Crystal	Symmetry	Case	Functional	Remark	Result
AgIn	P$\bar{6}$m2, #187	biaxial ε$_{∥}$ = +4.5%, (0001) plane	r2SCAN+rVV10	doubtful	strain energy per atom 22.18 meV/atom
Ag$_{8}$Cu$_{7}$Al	P3m1, #156	-0.75% [11$\bar{2}$0] uniaxial strain	EAM (force field)	-	strain energy per atom 0.255 meV/atom; σ$_{uniaxial}$ (tensile > 0) -0.730 GPa
CrMnB8	C2/m	+1% biaxial strain in the (001) plane	MACE-MPA-0 (machine-learned potential)	-	strain energy per atom 2.566 meV/atom; average in-plane stress (σ$_{xx}$ + σ$_{yy}$)/2 (tensile > 0) 5.410 GPa
Ge3Si	P3m1	-1.5% biaxial strain in the (0001) plane	SevenNet-0 (machine-learned potential)	-	strain energy per atom 3.183 meV/atom; average in-plane stress (σ$_{xx}$ + σ$_{yy}$)/2 (tensile > 0) -1.527 GPa
Bi4SeTe5	-	sheet, +3.6% uniaxial strain in its plane, at right angles to a shortest lattice vector, other dimensions held	DFT-PBEsol	-	strain energy per atom 7.149 meV/atom; uniaxial stress as force per unit width (positive for tension) 1.975 N/m
ordered AlP$_{0.25}$As$_{0.75}$	Pmm2, #25	biaxial ε$_{∥}$ = -0.8%, (001) plane	DFT-PBEsol	-	strain energy per atom 1.047 meV/atom; average in-plane stress (σ$_{xx}$ + σ$_{yy}$)/2 (tensile > 0) -0.920 GPa
LaYCr$_{2}$O$_{6}$	R3, #146	+2% [0001] uniaxial strain	MACE-MPA-0 (machine-learned potential)	-	strain energy per atom 2.316 meV/atom; σ$_{uniaxial}$ (tensile > 0) 3.059 GPa
D022 TaAl$_{3}$	-	+2% strain along [110], no Poisson relaxation	PET-OMat-S (machine-learned potential)	-	strain energy per atom 5.229 meV/atom; σ$_{uniaxial}$ (tensile > 0) 5.146 GPa